Q: What does PBEsol ΔSCF on r²SCAN+rVV10 geometries give for a surface Zr atom (bonded to 6 O, and to F of the adsorbate; 1.3 Å below the adsorbate-free surface's top heavy atom; one of 2 alike) beside intact adsorbed BF3 on clean monoclinic ZrO$_{2}$($\bar{1}$11) slab (at a coverage of 0.75/nm²) (remark: its lab check passed, but had no case like this; its calibration, in a metal, may not carry over; less sure for a transition metal in a compound)?
A: The E$_{B}$(Zr 3d5/2) (adsorbate-free surface E$_{vac}$ = 0, calibrated to one experimental line) is 186.62 eV.

Q: What does HSE06 ΔSCF on r²SCAN+rVV10 geometries give for a Zr atom (in C4H12N2Zr; bonded to 2 N, and to 3 O of the surface) of the adsorbed product of the step O-H* + O-Zr(NMe2)3* → (O)2Zr(NMe2)2* + HNMe2 (earlier: Zr(NMe2)4 binds at O-H and loses NMe2 as HNMe2) on hydroxylated hexagonal La$_{2}$O$_{3}$(0001) surface at a coverage of 10.0 OH nm⁻² (at a coverage of 0.83/nm²) (remark: its lab check passed, but had no case like this; one of several forms of this termination; the surface is metastable, as it has a lower form; its calibration, in a metal, may not carry over; the product may have lower forms; a little less sure, as it converged slowly; less sure for a transition metal in a compound)?
A: The E$_{B}$(Zr 3d5/2) (adsorbate-free surface E$_{vac}$ = 0, calibrated to one experimental line) is 183.71 eV.